Simulation summary

LAK on r²SCAN geometries predicts that a Zn atom (bonded to 3 O at 1.85 to 2.09 Å) in amorphous mixed oxide of indium, gallium and zinc in the atomic proportions 2:1:3 (pristine, quenched model 1) (remark: such values missed their lab check; a learned potential made the glass; the sign means little, as η is near 1) has a ⁶⁷Zn NQCC (C_Q) of 46.0 MHz.
PBEsol on r²SCAN geometries predicts that Pt diffusion via vacancies in RuAl in Pm-3m, #221 (Ru sublattice, paired with V_Ru, rich limits at the elemental references or the onset of spontaneous vacancy formation, other compounds not considered) (remark: the same calculation in r2SCAN missed its lab check; diffusion in real samples may be far faster) has an E_a for diffusion, equilibrium c_v, Ru-rich of 4.18 eV and an E_a for diffusion, equilibrium c_v, Al-rich of 2.92 eV.